Calculated properties

* RuLiN (space group P6₃mc, no. 186): TPSS (remark: doubtful: the gap is so narrow that the bands may be inverted) mean electron mass 1.62 electron masses
* NiAs-type baria (space group P6₃/mmc, no. 194), -2.4% [11̄00] uniaxial strain: LDA (remark: doubtful) mean electron mass 0.53 electron masses [expt.: unstrained BaO (phase not stated): electron mass = 0.86 m_e (500 to 700 K, polaron, Hall mobility)]
* GaS (space group R3m), +2.4% uniaxial strain along [0001]: PBE+D3(BJ) mean electron mass 0.46 electron masses
* ilmenite cadmium metastannate: GGA-PBEsol mean electron mass 0.17 electron masses
* TiHf₂S₆ (space group C2/m, no. 12): rev-vdW-DF2 (remark: doubtful) mean electron mass 0.69 electron masses
* B₁₂PbGe (space group P4/mmm, no. 123): GGA-PBE (remark: doubtful) mean electron mass 0.29 electron masses
* ZnBa₂TeO₆ (space group Fm3̄m, no. 225), biaxially strained by +2% in the (001) plane: r²SCAN mean electron mass 0.25 electron masses
* SnZrBa₂O₆ (space group P4/mmm, no. 123): GGA-PBEsol mean electron mass 0.31 electron masses
* LaTeCl (space group P4/nmm): r²SCAN mean electron mass 0.44 electron masses
* M'-yttrium orthotantalate, biaxially strained by +1% in the (100) plane: GGA-PBE (remark: doubtful: the k-points may have missed a band edge, or a crossing of bands) mean electron mass 1.71 electron masses
* Tl₃AsS₃ (space group R3m, no. 160): rSCAN mean electron mass 0.34 electron masses
* NbTaLi₂O₆ (space group R3̄, no. 148): GGA-PBE mean electron mass 0.63 electron masses
* InTe (indium(II) telluride), two-dimensional (2D) nanosheet, under an in-plane biaxial strain of +2%: GGA-PBEsol mean electron mass 0.13 electron masses
* ZnHgS₂ (space group P6₃mc, no. 186), under uniaxial strain of +2.25% in the [11̄00] direction, other dimensions fixed: GGA-PBE (remark: doubtful: the gap is so narrow that the bands may be inverted) mean electron mass 0.05 electron masses
* TiSi₂O₆ (space group C222, no. 21), biaxially strained by -2.25% in the (100) plane: RPBE+U mean electron mass 3.11 electron masses
* CsAu (space group Pm-3m), -2.25% uniaxial strain along [111]: GGA-PBE mean electron mass 0.26 electron masses
* Ge₂SeTe (space group Pmn2₁, no. 31), +1.12% shear deformation between [001] and [010]: LDA mean electron mass 0.32 electron masses
* RbLuAsI (space group R3m): PBE+D3(BJ) mean electron mass 0.75 electron masses
* GaAl2As3 (space group P3m1): LDA mean electron mass 0.08 electron masses
* Ge₂Sc₂O₅ (space group P3̄m1, no. 164): rVV10 mean electron mass 0.67 electron masses
* MgSrSeTe (space group R3m, no. 160): GGA-PBE mean electron mass 0.17 electron masses
* Sn₂PbSrO₆ (space group I4̄2m, no. 121): AM05 mean electron mass 0.43 electron masses
* Ta₃LaO₉ (space group C2/m, no. 12), -0.8% [001] uniaxial strain: GGA-PBEsol (remark: doubtful) mean electron mass 0.46 electron masses
* MoWS₂Se₂ (space group P3m1, no. 156), biaxially strained by +1% in the (0001) plane: LDA (remark: doubtful: the k-points may have missed a band edge, or a crossing of bands) mean electron mass 0.54 electron masses